Computed values

r²SCAN gives MgMo3Na4O12 in No. 206 a density ρ of 3.67 g/cm^3, a formation energy with respect to competing phases of 13 meV atom⁻¹ and a cohesive energy (E_coh) of 5.15 eV atom⁻¹.